{"formula": "Ta2NbPS10", "sg": "Pmm2", "case": "at 1 GPa", "xc": "GGA-PBEsol", "remark": "doubtful: the cell's symmetry or starting geometry may have kept it from a lower structure", "longest distance from Ta to its first shell of neighbours [Å]": 2.654, "change in volume [%]": -1.395}
{"formula": "AlInY₂N₄", "sg": "P2/m, No. 10", "xc": "GGA-PBE", "remark": "doubtful: it includes the strain energy of another functional's geometry", "formation energy [eV per atom]": -0.91}
{"formula": "Mn₄CuMgO₈", "sg": "F-43m, No. 216", "xc": "GGA-PBEsol", "volume [Å³ per atom]": 9.7}
{"formula": "Cu3Au-type Ir₃Ta", "xc": "GGA-PBE", "density of states within about 0.2 eV of the Fermi level [states/eV per atom]": 0.372, "mean Fermi velocity [10⁵ m/s]": 5.932, "shear modulus (Hill average) [GPa]": 208.8, "Young's modulus (Hill average) [GPa]": 515.9, "elastic constant C11 [GPa]": 532.6, "elastic constant C12 [GPa]": 221.1}
{"formula": "GaAlB2N4", "sg": "P3m1", "case": "+0.75% biaxial strain in the (0001) plane", "xc": "GGA-PBEsol", "theoretical band gap [eV]": 3.01}
{"formula": "alpha-AlCe₃", "experiment": "formation enthalpy = -22 kcal/mol (298 K)", "xc": "PET-OMat-S (machine-learned potential)", "formation energy [eV per atom]": -0.15}
{"formula": "Co3NiSi8", "sg": "Pm-3m", "xc": "r²SCAN+rVV10", "remark": "doubtful", "density of states within about 0.4 eV of the Fermi level [states/eV per atom]": 0.274}
{"formula": "MoBaS₄", "sg": "I4₁/a, No. 88", "case": "-3% [001] uniaxial strain", "xc": "r²SCAN", "remark": "doubtful: the result may have an error that comes from the set-up or the analysis", "mean electron effective mass [electron masses]": 1.06}